Computed values

Calculations on GaAsP2Se6 (space group #4) with GGA-PBEsol yield a reciprocal of the direction-averaged inverse hole effective mass of 0.660 m₀.